bixbyite indium(III) oxide, As-for-O substitution
functional: HSE06 hybrid DFT
distance from the As atom to its nearest neighbour, O (charge +7): 1.72 Å
displacement of the As atom from the lattice site (charge +7): 1.76 Å